First-principles data

* acetic acid adsorbed on graphite(0001), coverage 0.77 per nm², intact: r2SCAN+rVV10 minimum non-bonding C···C separation, adsorbate to surface 3.21 Å, largest C-H bond length change, adsorbed minus free molecule 0.002 Å, largest C-O bond length change, adsorbed minus free molecule 0.002 Å, largest O-H bond length change, adsorbed minus free molecule 0.001 Å